PBEsol gives the gold impurity atom on the (0001) facet of Ru (P6_3/mmc) (Au adsorbed at a terrace hcp site, unreconstructed stepped (01-19) surface with the A step (close-packed, square microfacet), 10.5 Å mean terrace width, A/B steps alternating, 1 Au every 8.1 Å along the step direction) a height above the unrelaxed terrace of 2.10 Å and a shortest Au-Ru distance of 2.66 Å.
PBEsol gives the molybdenum impurity atom on the (111) facet of Cu (Fm-3m) (stepped (557) surface, no reconstruction, close-packed A steps, one topmost-layer Cu in the middle of the 12.4 Å wide terrace replaced by Mo every 7.6 Å along the step direction) a height above the unrelaxed terrace of 0.00 Å and a shortest Mo-Cu distance of 2.54 Å.